Simulation summary

r2SCAN+rVV10 with HSE06 band edges gives TiN(001) on SiO2(0001) (quartz structure) an n-type barrier height of 0.71 eV. DFT-r2SCAN gives a Pt3In contact on ZnS(110) an interface energy per unit area of 1.02 J/m².